Simulation summary

When BaTlVO4 [Pnma, orthorhombic] is calculated with r2SCAN, the magnetic moment per atom is 0.0 Bohr magnetons per atom.